orthorhombic CsRbMg<sub>4</sub>Hg<sub>4</sub>As<sub>6</sub> (Fmmm, orthorhombic) by PET-MAD-S 1.6 (machine-learned potential) -> shear modulus (Hill average) 17.22 GPa, Young's modulus (Hill average) 43.10 GPa, highest zone-centre vibration of the computed cell 264.9 cm⁻¹, energy of mixing from CsMg2Hg2As3 and RbMg2Hg2As3 in the Pmmm structure 0.873 meV/atom, Poisson's ratio (Hill average) 0.252, longitudinal speed of sound in a polycrystal 2.931 km/s
monoclinic Cd<sub>2</sub>Zn<sub>2</sub>S<sub>3</sub>Se (Cm, monoclinic) by Stillinger-Weber (force field) -> shear modulus (Hill average) 36.24 GPa, Young's modulus (Hill average) 92.56 GPa, highest zone-centre vibration of the computed cell 434.6 cm⁻¹, Poisson's ratio (Hill average) 0.277, longitudinal speed of sound in a polycrystal 4.957 km/s, transverse speed of sound in a polycrystal 2.753 km/s
rhombohedral Te<sub>2</sub>As<sub>2</sub>S (R-3m, rhombohedral) by rVV10 -> shear modulus (Hill average) 22.94 GPa, Young's modulus (Hill average) 57.39 GPa, elastic constant C11 97.79 GPa, elastic constant C12 22.64 GPa, elastic constant C13 22.11 GPa
tetragonal BaZnS<sub>2</sub> (P4<sub>2</sub>/m, tetragonal) by MACE-MPA-0 (machine-learned potential) -> shear modulus (Hill average) 10.85 GPa, Young's modulus (Hill average) 28.25 GPa, elastic constant C11 39.44 GPa, elastic constant C12 9.95 GPa, elastic constant C13 17.44 GPa, elastic constant C33 49.61 GPa
tetragonal Ga<sub>2</sub>SiS (I-42d, tetragonal) by MACE-MPA-0 (machine-learned potential) -> shear modulus (Hill average) 27.23 GPa, Young's modulus (Hill average) 71.40 GPa, elastic constant C11 100.2 GPa, elastic constant C12 52.75 GPa, elastic constant C13 46.87 GPa, elastic constant C33 79.24 GPa
monoclinic Cu<sub>2</sub>HgSnSe<sub>3</sub>S (Cm, monoclinic) by MACE-MPA-0 (machine-learned potential) -> shear modulus (Hill average) 17.83 GPa, Young's modulus (Hill average) 47.96 GPa, highest zone-centre vibration of the computed cell 275.4 cm⁻¹, energy of mixing from Cu2HgSnSe4 and Cu2HgSnS4 in the I-42m structure 0.116 meV/atom, Poisson's ratio (Hill average) 0.345, longitudinal speed of sound in a polycrystal 3.533 km/s
Sr3Pt (P6322) by r2SCAN -> shear modulus (Hill average) 11.96 GPa, Young's modulus (Hill average) 30.21 GPa, elastic constant C11 34.97 GPa, elastic constant C12 13.28 GPa, elastic constant C13 13.29 GPa, elastic constant C33 41.82 GPa
MoCo2 (Cmcm) by SevenNet-l3i5 (machine-learned potential) -> shear modulus (Hill average) 60.55 GPa, Young's modulus (Hill average) 168.7 GPa, Poisson's ratio (Hill average) 0.393, longitudinal speed of sound in a polycrystal 5.956 km/s, transverse speed of sound in a polycrystal 2.503 km/s, elastic Debye temperature 365.6 K
cubic FrSnBr<sub>3</sub> (Pm-3m, cubic) by PET-MAD-S 1.6+D3(BJ) (machine-learned potential) -> shear modulus (Hill average) 9.08 GPa, Young's modulus (Hill average) 24.16 GPa, elastic constant C11 57.02 GPa, elastic constant C12 6.96 GPa, elastic constant C44 3.86 GPa, Poisson's ratio (Hill average) 0.330
tetragonal HfTi<sub>3</sub>Cu<sub>2</sub> (P4mm, tetragonal) by MACE-MPA-0 (machine-learned potential) -> shear modulus (Hill average) 52.44 GPa, Young's modulus (Hill average) 138.1 GPa, elastic constant C11 187.4 GPa, elastic constant C12 72.19 GPa, elastic constant C13 112.5 GPa, elastic constant C33 163.5 GPa
cubic Cu<sub>6</sub>InO<sub>8</sub> (Fm-3m, cubic) by SevenNet-l3i5 (machine-learned potential) -> shear modulus (Hill average) 35.84 GPa, Young's modulus (Hill average) 99.06 GPa, elastic constant C11 187.0 GPa, elastic constant C12 116.0 GPa, elastic constant C44 36.08 GPa, Poisson's ratio (Hill average) 0.382
monoclinic ScBiSe<sub>3</sub> (Cm, monoclinic) by rVV10 -> shear modulus (Hill average) 20.75 GPa, Young's modulus (Hill average) 52.61 GPa, Poisson's ratio (Hill average) 0.267